According to derived from HSE06, and from the study of self-trapping (r2SCAN+rVV10, with the carrier's self-interaction removed), with any spin-orbit correction, TiGe2F8 (P21/c, #14) has a calculated band gap, with any spin-orbit shift, less the depth of the self-trapped hole's level of 0.94 eV.
At the derived from HSE06, and from the study of self-trapping (r2SCAN+rVV10, with the carrier's self-interaction removed), with any spin-orbit correction level, AgP3O8 (P-1, #2) shows a calculated band gap, with any spin-orbit shift, less the depth of the self-trapped hole's level of 2.25 eV.
According to derived from HSE06, and from the study of self-trapping (r2SCAN+rVV10, with the carrier's self-interaction removed), with any spin-orbit correction, nitratine (nitrate of soda) (R-3c, #167) has a calculated band gap, with any spin-orbit shift, less the depth of the self-trapped hole's level of 3.12 eV.
At the derived from HSE06, and from the study of self-trapping (r2SCAN, with the carrier's self-interaction removed), with any spin-orbit correction level, CaZnN2H4F2 (Cmcm, #63) shows a calculated band gap, with any spin-orbit shift, less the depth of the self-trapped hole's level of 2.67 eV.
At the derived from HSE06, and from the study of self-trapping (r2SCAN+rVV10, with the carrier's self-interaction removed), with any spin-orbit correction level, phosphorus(III) chloride (Pnma, #62) shows a calculated band gap, with any spin-orbit shift, less the depth of the self-trapped hole's level of 3.50 eV.
According to derived from HSE06, and from the study of self-trapping (r2SCAN, with the carrier's self-interaction removed), with any spin-orbit correction, ZrMo2O8 (C2/c) has a calculated band gap, with any spin-orbit shift, less the depth of the self-trapped hole's level of 2.77 eV.
According to derived from HSE06, and from the study of self-trapping (r2SCAN, with the carrier's self-interaction removed), with any spin-orbit correction, sodium cerate (C2/c, #15) has a calculated band gap, with any spin-orbit shift, less the depth of the self-trapped hole's level of 2.91 eV.
At the derived from HSE06, and from the study of self-trapping (r2SCAN, with the carrier's self-interaction removed), with any spin-orbit correction level, Mg3Zn16AlO21H20F19 (P1, #1) shows a calculated band gap, with any spin-orbit shift, less the depth of the self-trapped hole's level of 2.52 eV.
At the derived from HSE06, and from the study of self-trapping (r2SCAN+rVV10, with the carrier's self-interaction removed), with any spin-orbit correction level, Ca9ZnAs6O26 (P1, #1) shows a calculated band gap, with any spin-orbit shift, less the depth of the self-trapped hole's level of 1.21 eV.
At the derived from HSE06, and from the study of self-trapping (r2SCAN+rVV10, with the carrier's self-interaction removed), with any spin-orbit correction level, sodium pentafluoroorthotellurate (P-1, #2) shows a calculated band gap, with any spin-orbit shift, less the depth of the self-trapped hole's level of 1.45 eV.
According to derived from HSE06, and from the study of self-trapping (r2SCAN, with the carrier's self-interaction removed), with any spin-orbit correction, Zn7Ge(SH)8Cl8 (P1) has a calculated band gap, with any spin-orbit shift, less the depth of the self-trapped hole's level of 2.05 eV.
According to derived from HSE06, and from the study of self-trapping (r2SCAN, with the carrier's self-interaction removed), with any spin-orbit correction, LiSc8N4H7F20 (P1, #1) has a calculated band gap, with any spin-orbit shift, less the depth of the self-trapped hole's level of 1.62 eV.